First-principles data

| crystal | space group | case | method | remark | substitution energy [eV] |
|---|---|---|---|---|---|
| tetragonal AgMgCa4 | P4/mmm, no. 123 | Ag-site Au, on 1 of 4 sublattice sites | HSE06 | - | -0.97 |
| tetragonal Nb5Ba2O9 | P4/mmm, no. 123 | Ba-site Hf, on 1 of 4 sublattice sites | r2SCAN | - | 5.14 |
| monoclinic LaAcRb2Se4 | P2/m, no. 10 | La-site Ba, on 1 of 4 sublattice sites | HSE06 | doubtful: it includes the strain energy of another functional's geometry | 2.77 |
| triclinic Al2Ga3BAs6 | P1, no. 1 | Al-site Zn (site 1 of 2), on 1 of 4 sublattice sites | PBEsol | - | 0.91 |
| rhombohedral AgNi8Y3 | R3m, no. 160 | Y-site Sr (next to 12 Ni and 4 Y), on 1 of 9 sublattice sites | r2SCAN | - | 1.68 |
| ZrTiMoCu | F-43m | Cr substituting for Ti, 1 in 8 | PBEsol | doubtful | 1.36 |
| hexagonal Zn2CuSr2Sb3 | P63/mmc, no. 194 | Cu-site Mg, on 1 of 6 sublattice sites | optPBE-vdW | - | 0.44 |
| trigonal Al5Co | P-3m1, no. 164 | Al-site Ga (site 2 of 3), on 1 of 20 sublattice sites | PBEsol | - | 0.19 |
| trigonal ordered InP0.375As0.625 | P3m1, no. 156 | In-site Al (site 3 of 8), on 1 of 24 sublattice sites | LDA | doubtful: it includes the strain energy of another functional's geometry | -0.58 |
| trigonal Sn4TiS5Se5 | P3m1, no. 156 | Se-site Br (site 3 of 5), on 1 of 15 sublattice sites | HSE06+D3(BJ) | doubtful: it includes the strain energy of another functional's geometry | -0.03 |
| Ag2HgGeS3Se | Cm | Ga substituting for Hg, 1 in 4 | PBEsol | doubtful | -0.46 |
| tetragonal Al4IrYSi2 | P4/mmm, no. 123 | Ir-site Pd, on 1 of 4 sublattice sites | r2SCAN | - | 1.08 |
| Mn5Si3-type Y5Si3 | - | Y-site Zr (8-fold site), on 1 of 20 sublattice sites | r²SCAN+SOC | - | 0.32 |
| tetragonal Nb5Te4 | I4/m, no. 87 | Te-site N, on 1 of 12 sublattice sites | HSE06 | - | 0.98 |
| monoclinic TiLu2MgO6 | P21/c, no. 14 | Ti-site Bi, on 1 of 4 sublattice sites | r2SCAN | - | 8.94 |
| trigonal NiPtBa6 | P-31c, no. 163 | Pt-site Pd, on 1 of 4 sublattice sites | SCAN+rVV10 | doubtful: it includes the strain energy of another functional's geometry | 0.92 |
| tetragonal Ir2Sc3Mg | P4/mmm, no. 123 | Mg-site Cd, on 1 of 4 sublattice sites | PBEsol | - | -0.53 |
| tetragonal HfYGe | P4/nmm, no. 129 | Hf-site Sc, on 1 of 8 sublattice sites | PBEsol | - | -0.08 |
| monoclinic BiTl2AsTe4 | P2/m, no. 10 | As-site Sn, on 1 of 4 sublattice sites | LDA | doubtful: it includes the strain energy of another functional's geometry | -0.59 |
| cubic AlWTaTi | F-43m, no. 216 | Ti-site Zr, on 1 of 8 sublattice sites | r²SCAN+SOC | - | 0.48 |
| tetragonal ordered Ba0.5Sr0.5AgTeF | P4mm, no. 99 | Sr-site Pb, on 1 of 4 sublattice sites | PBEsol | - | 3.80 |
| monoclinic lithium barium orthophosphate | - | P-site Sb, on 1 of 6 sublattice sites | vdW-DF-cx | doubtful: it includes the strain energy of another functional's geometry | 6.09 |
| 2H-NbSe2 | P63/mmc | S substituting for Se, 1 in 16 | rev-vdW-DF2 | doubtful: it includes the strain energy of another functional's geometry | -0.55 |
| monoclinic Ga5InPAs5 | P2, no. 3 | Ga-site Cd (site 2 of 3), on 1 of 10 sublattice sites | r2SCAN | - | 1.14 |
| W2As3 | C2/m | Ni substituting for W (6-fold site), 1 in 12 | MACE-MPA-0 (machine-learned potential) | - | 0.59 |
| hexagonal CdFrCl3 | P63/mmc, no. 194 | Cl-site Te, on 1 of 18 sublattice sites | r2SCAN | - | 2.99 |
| chalcopyrite copper thiogallate | - | Ga-site Fe, on 1 of 8 sublattice sites | r²SCAN+rVV10 | - | 0.90 |
| cooperite (platinous sulfide) | - | S-site P, +1.5% (001) epitaxial strain, dopant fraction 1/16 | r2SCAN | doubtful: it includes the strain energy of another functional's geometry | 0.64 |
| monoclinic ordered Ga0.25Al0.75N | Cc, no. 9 | N-site As (site 4 of 4), on 1 of 16 sublattice sites | r2SCAN | - | 5.30 |
| trigonal ordered Ge0.25Si0.75 | P3m1, no. 156 | Si-site B (site 3 of 6), on 1 of 24 sublattice sites | AM05 | doubtful: it includes the strain energy of another functional's geometry | 0.74 |
| tetragonal In7P5As2 | I-4m2, no. 119 | In-site Ga (site 2 of 4), on 1 of 14 sublattice sites | r2SCAN | - | -0.10 |
| W2MoVTe8 | P3m1 | Bi substituting for Te (site 3 of 8), 1 in 24 | rVV10 | - | 1.23 |